First-principles data

## MnPtPd2Ni4 in P4mm, Ag substituting for Pt, 1 in 4
r2SCAN meta-GGA results
lattice parameter a: 3.735 Å
c lattice constant: 7.349 Å
mean distance between the dopant and its 12 nearest neighbours: 2.680 Å
change in cell volume per atom: 0.244 %

## BiRbO₂ in No. 15
SevenNet-0 (machine-learned potential) results
volume per atom: 23.0 Å³ per atom

## NiCoFe₂ in No. 47, (110)-oriented surface, slab thickness = 6.1 Å
r2SCAN meta-GGA results
workfunction: 4.98 eV

## Co₂LiO₄ in No. 10, neutral cobalt-site vacancy (site 1 of 2), supercell size: 28 atoms
DFT (PBE) results
mean radial shift ⟨Δr⟩ of the defect's first neighbours (negative if inward): 0.198 Å
maximum atomic displacement in the host lattice: 0.229 Å

## NiCoRu in No. 156, (11-20)-oriented surface, slab thickness = 6.4 Å
vdW-DF-cx results
remark: doubtful: it includes the strain energy of another functional's geometry
surface formation energy: 3.18 J m⁻²

## Al₄Tl₄P₄Sb₃As in No. 156
PBEsol+D3(BJ) results
density of states within about 0.4 eV of the Fermi energy: 0.174 states/eV per atom

## HgGeNAs in No. 156, (11-20)-oriented surface, slab thickness = 3.9 Å
DFT (PBE) results
surface formation energy: 0.22 J m⁻²

## KLuF4 in R-3m
PET-MAD-S 1.6 (machine-learned potential) results
formation enthalpy: -3.97 eV/atom

## ZrTiCN in No. 123, (110)-oriented surface, slab thickness = 11.2 Å
DFT (PBEsol) results
surface formation energy: 1.39 J m⁻²

## K2ClBr in R-3m, (11-20) surface, 9.2 Å film
HSE06 hybrid DFT results
conduction band minimum below the vacuum level: 1.43 eV

## NbTaN in No. 8, tin dopant on a niobium site (site 2 of 2), doped with 16.7% tin
DFT (PBEsol) results
density of states within about 0.4 eV of the Fermi energy: 0.395 states/eV per atom

## LiInO in No. 123
DFT-LDA results
density of states within about 0.4 eV of the Fermi energy: 0.160 states/eV per atom